According to HSE06, C$_{20}$H$_{28}$Br$_{2}$N$_{8}$ [P$\bar{1}$] has a theoretical lowest direct bandgap of 3.81 eV and a theoretical band gap with SOC of 3.78 eV.
At the r²SCAN level, Fe$_{5}$IrSi$_{2}$ [P$\bar{4}$m2] shows an orbital-resolved DOS at E$_{F}$ for Fe 3d (eV⁻¹ per Fe atom) of 0.71, an orbital-resolved DOS at E$_{F}$ for Ir 5d (eV⁻¹ per Ir atom) of 0.55 and an orbital-resolved DOS at E$_{F}$ for Si 3p (eV⁻¹ per Si atom) of 0.20.